{"formula": "bare Ge(001) slab with the (2×1) reconstruction", "case": "band of the umbrella of GeH3 bonded to Ge (one mode per cell) at the reacting site after the step GeH4(g) → GeH3* + H* (at the two atoms of one dimer (bare Ge and bare Ge)), in-plane cell area of 2.6 nm²", "xc": "r2SCAN+rVV10", "remark": "not checked against measurements; the product may have lower forms", "infrared band strength per cell for out-of-plane polarisation [km/mol]": 110}
{"formula": "densified amorphous SiO2", "case": "reaction Si-O + HCl → Si-Cl + H-O of one molecule with one Si-O bond, at one 1.65 Å bond picked for a low transition state, with the attacked Si bonded to 4 O, and the leaving O to 2 Si at an angle of 116° to the bond, with the molecule beside it, before it reacts", "xc": "r2SCAN+rVV10", "remark": "the glass is a bond-switching model", "QTAIM charge of the attacked Si center [e]": 3.26, "QTAIM charge of the leaving O atom [e]": -1.62, "net atomic charge of the molecule's Cl from Bader analysis [e]": -0.34, "Bader effective charge of the H atom that undergoes transfer [e]": 0.34}
{"formula": "fluorinated anatase TiO2(101), with 5.2 terminal F and 5.2 bridging F per nm², after adsorbing 3.4 HF per nm²", "case": "reaction HF(g) → HF(surface, split or whole), 1.16 nm² cell", "xc": "r2SCAN+rVV10", "remark": "not checked against measurements; a rebuilt layer, which a real surface needn't reach", "integral reaction energy at this coverage, averaged from zero coverage [eV]": -0.81, "mean differential reaction energy over the coverage step from 1.7 per nm² to this coverage [eV]": -1.02}
{"formula": "a free-standing (011) film of 8 cation layers cut from polar orthorhombic (Pca21) HfO2", "case": "polar axis c, with 1 × (Cl⁻ added on the positive face and H⁺ added on the negative face) per 37 Å² cell", "xc": "HSE06 on r2SCAN+rVV10 geometries", "remark": "not checked against measurements; the bare film is only metastable", "reaction energy relative to the bare film per pair of charges added to the surfaces, with uptake of HCl (negative if favorable) [eV]": -3.158}
{"formula": "hydroxylated α-Al2O3(0001), with 15.3 bridging OH per nm²", "case": "band of the symmetric Si-C stretch of CH3 bonded to Si (one mode per cell) at the reacting site before the step O-H* + O-SiMe2(NMe2)* → (O)2SiMe2* + HNMe2 (earlier: SiMe2(NMe2)2 binds at O-H and loses NMe2 as HNMe2), 1.4 nm² cell", "xc": "rev-vdW-DF2", "mean length of the bonds involved in the stretch [Å]": 1.884}
{"formula": "monoclinic ZrO2", "sg": "P2_1/c", "case": "complex formed by a substitutional gallium impurity at the zirconium site and a substitutional nitrogen impurity at the oxygen site (GaZr–NO), charge +1, spin 1/2, on the O site with 3 Zr at a mean 2.09 Å, about C1 symmetry, nucleus: O with 3 Zr at 2.11 to 2.22 Å, 2.73 Å from the atom with the most spin", "xc": "HSE", "remark": "this charge is never the stable one", "p-orbital spin population in the atom's PAW sphere [electrons]": 0.017}
{"formula": "amorphous In-Zn oxide (In:Zn = 5:1)", "case": "In atom (with a share of the trapped electrons; neighbours O at 2.06, 2.15, 2.18 and 2.27 Å; nearest metal In at 2.82 Å; 2.25 Å from the defect) at an O vacancy holding one H (charge -1; as H on metal; the missing O was bonded to 3 In; nearest metals In at 1.7 Å, In at 2.0 Å, In at 2.3 Å, In at 2.9 Å and Zn at 3.4 Å)", "xc": "HSE06 on r2SCAN geometries", "remark": "such values missed their lab check, which had only other elements; a learned potential made the glass; the structure isn't a minimum in HSE06; it may ionize in a larger cell; metals trap two of the electrons, and in HSE06 such forms are almost never as stable as charge +1", "¹¹⁵In NMR quadrupolar coupling parameter C_Q [MHz]": -279, "quadrupole asymmetry parameter η": 0.71}
{"formula": "Si-I", "case": "substitutional tin impurity (SnSi), charge state q = 0", "xc": "r2SCAN + T-matrix", "remark": "not checked against measurements", "frequency of the lowest phonon-scattering resonance, sharp or broad, determined from scattering phase shifts [THz]": 2.7}
{"formula": "gaseous SnBrI", "case": "name: bromoiodotin", "xc": "binary-encounter-Bethe (BEB) theory on G0W0 levels//ωB97X-D3(BJ)", "remark": "this method missed its lab check", "peak electron-impact TICS [Å²]": 14.8}
{"formula": "elementary step Ru(acac)3* → Ru(CH3C(O)CHC(CH2)O)(acac)2* + H* on Ru(10-15) with 10.6 B nm⁻² preadsorbed", "case": "1.69 nm² cell, acac: acetylacetonate", "xc": "RPBE//rev-vdW-DF2", "remark": "the surface itself rearranges; the program warned about an electronic state; the search may have missed a lower arrangement of the layer", "Ea from the adsorbed reactant [eV]": 0.39}
{"formula": "transition state for the gas-phase ligand-exchange reaction In(CH3)3 + SiF4 → In(CH3)2F + SiF3CH3", "case": "on the singlet potential energy surface", "xc": "ωB97X-D3(BJ)", "absolute value of the imaginary frequency [1/cm]": 193, "net charge of the first reactant fragment from Hirshfeld population analysis [e]": 0.18}
{"formula": "tetragonal SrTiO3", "case": "substitutional rhodium impurity at the titanium site (RhTi), overall spin moment 3 μB when the defect charge is +2, 2 μB when it is +1", "xc": "DD-r2SCAN", "remark": "depends on the cell's size; may include a distortion of the host itself", "ΔQ (+2/+1) [amu^½ Å]": 1.75, "largest shift in atomic position between the relaxed +2 and +1 charge states [Å]": 0.08}
{"formula": "F transfer from adsorbed SiF2CH3 to the Si/Ti-terminated C54-TiSi2(131) surface (unit cell with a < b < c) to give SiFCH3* and F*", "xc": "harmonic transition-state theory on optB88-vdW//rev-vdW-DF2", "remark": "the same calculation in rev-vdW-DF2 missed its lab check on barriers; a reactant or product has no intact minimum; further bonds break past the saddle", "log10 of the rate constant of the forward reaction in s⁻¹ at 200 °C": 12.5, "log10 of the rate constant of the forward reaction in s⁻¹ at 300 °C": 12.5, "log10 of the rate constant of the forward reaction in s⁻¹ at 400 °C": 12.5}
{"formula": "polar o-phase (Pca21) HfO2 (100) film with 6 layers of metal ions and vacuum on both sides", "case": "c is the polar axis, 1×2 cell, bare, 1 Y substituting Hf plus 1 interstitial H atom(s) per 51 Å² cell, in the outermost cation layer", "xc": "r2SCAN+rVV10", "remark": "this method missed its lab check; the doped film is only metastable; the doped film is only metastable with the dopants in the middle", "segregation energy ΔE_seg (zero for Y at the film centre, negative = more stable) [eV per Y]": -1.843}
{"formula": "β-Si3N4", "sg": "P6_3/m", "case": "complex formed by antisite silicon on the nitrogen sublattice and hydrogen at an interstitial site (Si(N)–H(i)), N site, CN = 3 (Si), d_avg = 1.74 Å, M = 1 μB (q = -1), 0 μB (q = -2), metastable at q = -2", "xc": "HSE", "remark": "one charge is never the lowest (negative U); the pair isn't bound at some charges; such values missed their lab check", "lattice relaxation energy in charge state -1, starting from the relaxed structure of charge state -2 [eV]": 1.11, "SHR in charge state -1, from the geometry of charge state -2": 30, "accepting-mode phonon energy ħΩ for charge state -1, along the -1/-2 configuration coordinate [meV]": 32, "lattice relaxation energy in charge state -2, starting from the relaxed structure of charge state -1 [eV]": 1.06, "SHR in charge state -2, from the geometry of charge state -1": 29, "accepting-mode phonon energy ħΩ for charge state -2, along the -1/-2 configuration coordinate [meV]": 31}
{"formula": "amorphous In-Zn mixed oxide with a molar In-to-Zn ratio of 1:5", "case": "Zn atom (with a share of the trapped electrons; neighbours O at 1.98, 2.00 and 2.18 Å; nearest metal Zn at 2.46 Å; 1.67 Å from the defect) at an O vacancy (charge 0; the missing O was bonded to 4 Zn; nearest metals Zn at 1.7 Å, Zn at 1.7 Å, Zn at 1.8 Å, Zn at 2.4 Å and Zn at 3.2 Å)", "xc": "LAK ΔSCF on r2SCAN geometries", "remark": "not checked against measurements; a learned potential made the glass", "Zn 2p core-level binding energy shift relative to the Zn average in the defect-free film [eV]": 0.25}